DFT results

* Pb4SnS5 (space group I4/m), (100) surface, 4.6 Å film: HSE06 mean distance to the nearest neighbour 2.712 Å, distance between the film's outermost nuclei 3.709 Å, shortest distance between two atoms 2.637 Å
* Sr-Zn-In compound SrZn2In (space group R3m, rhombohedral), neutral Zn vacancy (6-fold site), 32-atom simulation cell, with respect to the elemental phases: r²SCAN defect formation energy 0.90 eV
* Ge2LuO7Y (space group C2, monoclinic), neutral O vacancy (site 2 of 4), 33-atom simulation cell, with respect to the elemental phases: r²SCAN (remark: doubtful: it includes the strain energy of another functional's geometry) defect formation energy 4.20 eV
* In4AlN5 (space group Cm), neutral N vacancy (site 5 of 5), 30-atom cell, from the pure elements: HSE06 (remark: doubtful: it includes the strain energy of another functional's geometry) defect formation energy 2.43 eV